Calculated properties

Compound	Symmetry	Case	experimental value	Method	Remark	Result
Zr2CN	P4/mmm	+2.25% uniaxial strain along [100], other dimensions held	-	PET-MAD-S 1.6 (machine-learned potential)	-	lowest optical phonon at the zone centre (negative if imaginary) 184.4 cm⁻¹
TaW<sub>2</sub>	Fmmm, no. 69	-	-	r²SCAN	-	lowest optical phonon at the zone centre (negative if imaginary) 121.5 cm⁻¹
ScAl3N4	Pm-3m	-	-	GGA-PBEsol	-	lowest optical phonon at the zone centre (negative if imaginary) 255.2 cm⁻¹; mean electronic relative permittivity 6.646
CuAl<sub>5</sub>Se<sub>8</sub>	F-43m, no. 216	-	-	r²SCAN	-	lowest optical phonon at the zone centre (negative if imaginary) 88.40 cm⁻¹
RuCoSn<sub>2</sub>	P2<sub>1</sub>, no. 4	-	-	SevenNet-0 (machine-learned potential)	-	lowest optical phonon at the zone centre (negative if imaginary) 40.82 cm⁻¹
AuCu3-type YIn<sub>3</sub>	Pm-3m, no. 221	-	-	PET-MAD-S 1.6 (machine-learned potential)	-	lowest optical phonon at the zone centre (negative if imaginary) 87.64 cm⁻¹
tetragonal PbTiO<sub>3</sub>	P4mm, no. 99	+1.5% equibiaxial strain in (100)	-	WC	-	lowest optical phonon at the zone centre (negative if imaginary) 60.06 cm⁻¹
GeBi<sub>2</sub>Se<sub>2</sub>Te<sub>2</sub>	I-4m2, no. 119	-	-	PET-OMat-S (machine-learned potential)	-	lowest optical phonon at the zone centre (negative if imaginary) -121.1 cm⁻¹
alpha-PtO<sub>2</sub>	P-3m1, no. 164	-	-	PET-MAD-S 1.6+D3(BJ) (machine-learned potential)	-	lowest optical phonon at the zone centre (negative if imaginary) 497.3 cm⁻¹
Ga4P3As	P-4m2	-2.4% biaxial strain in the (001) plane	-	PBE+D3	-	lowest optical phonon at the zone centre (negative if imaginary) 69.11 cm⁻¹
rock salt MgS	-	-1% equibiaxial strain in (001)	unstrained MgS (Fm-3m): refractive index 2.271 (at 589 nm, 298 K); unstrained MgS (rock-salt, Fm-3m): electronic permittivity 5.11	GGA-PBEsol	-	lowest optical phonon at the zone centre (negative if imaginary) 227.4 cm⁻¹; mean electronic relative permittivity 5.538; long-wavelength refractive index (mean over directions) 2.353; birefringence (extraordinary less ordinary index) 0.009
GeSSe	P3m1	-	-	PBE+D3(BJ)	doubtful	lowest optical phonon at the zone centre (negative if imaginary) 148.0 cm⁻¹
YAl<sub>2</sub>	Fd-3m, no. 227	lattice parameters set to LuAl<sub>2</sub> values	-	PET-OMAD-S (machine-learned potential)	-	lowest optical phonon at the zone centre (negative if imaginary) 156.0 cm⁻¹
InSb<sub>3</sub>Se<sub>2</sub>Te<sub>4</sub>	Pm, no. 6	-	-	PET-OMat-S+D3(BJ) (machine-learned potential)	-	lowest optical phonon at the zone centre (negative if imaginary) 48.84 cm⁻¹
PtNiCu2	C2/m	-	-	EAM (force field)	-	lowest optical phonon at the zone centre (negative if imaginary) 97.18 cm⁻¹
Ni<sub>2</sub>AgCu<sub>3</sub>	Pm, no. 6	-	-	EAM (force field)	-	lowest optical phonon at the zone centre (negative if imaginary) 44.76 cm⁻¹
Th<sub>2</sub>BiN<sub>2</sub>	I4/mmm, no. 139	external pressure of 4 GPa	-	GGA-PBEsol	-	lowest optical phonon at the zone centre (negative if imaginary) 67.68 cm⁻¹
GeSi<sub>14</sub>C	P3m1, no. 156	-	-	GFN1-xTB (tight binding)	-	lowest optical phonon at the zone centre (negative if imaginary) -84.59 cm⁻¹
Zr2VC	P63/mmc	-	-	SevenNet-0 (machine-learned potential)	-	lowest optical phonon at the zone centre (negative if imaginary) 31.80 cm⁻¹
MnFeNi<sub>6</sub>	P4/mmm, no. 123	-	-	MACE-MPA-0 (machine-learned potential)	-	lowest optical phonon at the zone centre (negative if imaginary) 145.2 cm⁻¹
MoS<sub>2</sub>	-	sheet, biaxially strained in plane by +1.6%	-	REBO (force field)	-	lowest optical phonon at the zone centre (negative if imaginary) 281.4 cm⁻¹
Li<sub>2</sub>MgTl	Fm-3m, no. 225	-	-	PET-OMat-S (machine-learned potential)	-	lowest optical phonon at the zone centre (negative if imaginary) 128.2 cm⁻¹
Zr2CO	P63/mmc	-	-	SevenNet-0 (machine-learned potential)	-	lowest optical phonon at the zone centre (negative if imaginary) 51.40 cm⁻¹
Ga<sub>2</sub>AlAs<sub>2</sub>Sb	I-4m2, no. 119	+1% equibiaxial strain in (001)	-	GGA-PBE	-	lowest optical phonon at the zone centre (negative if imaginary) 58.68 cm⁻¹
K<sub>2</sub>BiNbO<sub>6</sub>	Pmm2, no. 25	-	-	MACE-MPA-0 (machine-learned potential)	-	lowest optical phonon at the zone centre (negative if imaginary) -168.7 cm⁻¹
NiSi2	Fm-3m	-1% uniaxial strain along [111]	-	GGA-PBE	-	lowest optical phonon at the zone centre (negative if imaginary) 296.1 cm⁻¹
MoW<sub>2</sub>NbC<sub>4</sub>	Pmm2, no. 25	-	-	MACE-MPA-0 (machine-learned potential)	-	lowest optical phonon at the zone centre (negative if imaginary) 138.3 cm⁻¹
Pb<sub>4</sub>Bi<sub>2</sub>PN	Amm2, no. 38	-	-	PET-MAD-S 1.6 (machine-learned potential)	-	lowest optical phonon at the zone centre (negative if imaginary) -159.3 cm⁻¹
Li<sub>2</sub>ClF	P4/mmm, no. 123	-	-	PBE+D3(BJ)	doubtful	lowest optical phonon at the zone centre (negative if imaginary) -217.4 cm⁻¹
Zn<sub>3</sub>S<sub>2</sub>Te	I-4m2, no. 119	-	-	Stillinger-Weber (force field)	-	lowest optical phonon at the zone centre (negative if imaginary) 90.07 cm⁻¹
PtTaRu<sub>2</sub>	Fm-3m, no. 225	-	-	GGA-PBE	-	lowest optical phonon at the zone centre (negative if imaginary) 101.0 cm⁻¹
BaC2	I4/mmm	on the lattice of SrC2	-	GGA-PBE	-	lowest optical phonon at the zone centre (negative if imaginary) 118.5 cm⁻¹; mean electronic relative permittivity 3.939